Computed values

LAK on r2SCAN geometries gives an O atom (neighbours Ga at 1.79 Å (which has 4 O), Ga at 1.85 Å (3 O), Zn at 1.95 Å (4 O); 3.06 Å from the defect) at an O vacancy holding one H (charge 0; as H on metal; the missing O was bonded to 1 Ga and 2 Zn; nearest metals Zn at 1.8 Å, Ga at 1.9 Å, Zn at 2.0 Å, Zn at 2.7 Å and Zn at 3.3 Å) in glassy InGaZnO4 (remark: a learned potential made the glass; it may ionize in a larger cell; this form is never the stable one in HSE06) an integrated s spin density within the atom's PAW sphere of 0.009 electrons and a p spin population ρp inside the atom's PAW sphere of 0.039 electrons.